At the WC level, KAlC2O6 (R-3) (remark: doubtful: it includes the strain energy of another functional's geometry) shows an enthalpy of formation of -2.0 eV/atom.
At the AM05 level, Mg3ZnS4 (P4/mmm, No. 123) shows an enthalpy of formation of -1.2 eV/atom.
At the MS-PBEl level, PtIrSi (F-43m, No. 216) shows an enthalpy of formation of -0.6 eV/atom.
At the r2SCAN level, VP2 (C2/m, No. 12) shows an enthalpy of formation of -0.7 eV/atom.
According to r2SCAN, Ti2AgNiAl2 (P-6m2) has an enthalpy of formation of -0.3 eV/atom.
At the HSE06 level, Ir4Cu (I4/m) shows an enthalpy of formation of 0.1 eV/atom.
According to r²SCAN+D3(BJ)-ATM, RbAlBr5Cl (P1, No. 1) (remark: doubtful: it includes the strain energy of another functional's geometry) has an enthalpy of formation of -1.4 eV/atom.
At the PBEsol level, Ti3MoSi2 (P-3m1) shows an enthalpy of formation of -0.6 eV/atom.
According to LDA, ZrV2C2 (Immm, No. 71) has an enthalpy of formation of -0.7 eV/atom.
At the TM level, SrBe2P2 (I4/mmm, No. 139) shows an enthalpy of formation of -0.7 eV/atom.
According to mBEEF, Cs2SnCl2Br2 (I4/mmm) has an enthalpy of formation of -1.7 eV/atom.
According to MS1, Mg2Zn3S4Se (Imm2, No. 44) (remark: doubtful: it includes the strain energy of another functional's geometry) has an enthalpy of formation of -1.1 eV/atom.
According to PET-OMat-S (machine-learned potential), Sc2ZrTiCu8 (I4/mmm) has an enthalpy of formation of -0.2 eV/atom.
According to PBEsol, HfW2C3 (P-3m1, No. 164) has an enthalpy of formation of -0.3 eV/atom.
According to WC, In5P4Sb (R3m, No. 160) (remark: doubtful: it includes the strain energy of another functional's geometry) has an enthalpy of formation of -0.1 eV/atom.
At the PBEsol level, SnGe4Se4Te (R3m, No. 160) shows an enthalpy of formation of -0.2 eV/atom.